DFT results

thallium-doped SiGe (F-43m) with a dopant concentration of 3.7×10²⁰ atoms/cm³ (1.56% of the germanium replaced) (ordered alloy, periodic array of neutral dopants, at the undoped r2SCAN lattice, no spin-orbit coupling) was studied in r²SCAN (remark: not checked against measurements), where its energy of the conduction valley at L relative to the band edge (undoped host) equals 0.421 eV and its change on doping in the energy of the conduction valley at L relative to the band edge equals -0.005 eV.

Within HSE06+rVV10 on r2SCAN+rVV10 geometries, free-standing monolayer 1T-PtS2 with one S vacancy in the upper face (in a periodic sheet of 47 atoms) is found to have a highest filled level relative to the vacuum (upper face) of -6.51 eV and a lowest empty level relative to the vacuum (upper face) of -4.86 eV.

the aqueous cleavage of the Ge-Sn bond of GeF3-SnH3 (a cluster model of GeSn) by HF (3 further explicit waters, etchant at 1 mol/L, associative path) was studied in r2SCAN-D4/SMD//B3LYP-D4 (remark: this method missed its lab check; the change with temperature is unreliable), where its log10 of the Eyring rate per bond in s⁻¹ (80 °C, 1 mol/L of etchant) equals -12.3.

Within rev-vdW-DF2//r2SCAN+rVV10, Mo(C6H6)2 adsorbed on bare molybdenum(110) (1.12 nm² cell) (remark: this method missed its lab check on desorption; a structure isn't fully relaxed; crowded by its periodic images; the adsorbed molecule has a nearly broken bond) is found to have a molecular adsorption energy (negative if bound) of -4.00 eV.

Within HSE06, an O vacancy in amorphous In-Ga-Zn oxide (In:Ga:Zn = 5:1:6) (mean over 8 sites with 2 In + 2 Zn around the O site) (remark: a learned potential made the glass; not checked against measurements) is found to have a lowest single-hop barrier (charge +2, the vacancy moves) of 0.56 eV.

hexagonal intermetallic CaPd5 in No. 191 (r2SCAN structure) was studied in r2SCAN + SOC, where its mean Fermi velocity equals 4.70 ×10⁵ m/s.

Within r²SCAN, hydrogen interstitial in a-Ga2O3 (charge -1, as a hydroxyl whose O is bonded to Ga at 1.86 Å, Ga at 1.88 Å, with the next O 1.41 Å from H) (remark: a learned potential made the glass; this method's wavenumbers just missed their lab check) is found to have a harmonic O-H stretch wavenumber of 2050 cm-1, a O-H bond length of 1.057 Å and a Bader charge of H of 0.65 e.

The band of the Si-O stretch of O bonded to Hf and Si (one mode per cell) at the reacting site after the step O-H* + Hf(NEtMe)4 → O-Hf(NEtMe)3* + HNEtMe on amorphous SiO2 with 4.1 OH/nm² (1.5 nm² cell) was studied in r2SCAN+rVV10 (remark: one small patch, and a learned potential made the glass; the product may have lower forms), where its mean length of the stretching bonds equals 1.594 Å, its Cartesian force constant between the bond's two atoms (along the bond) equals 28.5 eV/Å² and its share of the named motion in the band equals 35 %.

Within PBEsol, zinc blende Al0.83Sc0.17N with La on 12.5% of the cation sites (stress-free, one quasi-random Al34Sc8La6N48 cell) (remark: not checked against measurements) is found to have a lattice constant a of 4.591 Å.

CH3CHCHC* → CH3CCHC* + H* on Ni(111) was studied in rev-vdW-DF2 (remark: this method missed its lab check), where its activation barrier from the adsorbed reactant equals 0.56 eV.

the dissociation of adsorbed P2 to 2 adsorbed P atoms on the Si termination of PtSi(011) (cell with b < a < c) was studied in rev-vdW-DF2 (remark: not checked against measurements), where its reaction energy (each species adsorbed separately) equals 0.60 eV.

Within ωB97M-V/SMD//B3LYP-D4 with no outer waters, [Pt(OH)3(H2O)3]+ (solvent: water) (octahedral, singlet) is found to have an intrinsic atomic orbital charge on Pt of 1.74 e, a mean intrinsic atomic orbital charge per hydroxide ligand of -0.46 e, a mean intrinsic atomic orbital charge per water ligand of 0.21 e and an intrinsic atomic orbital charge on the most positive H of 0.453 e.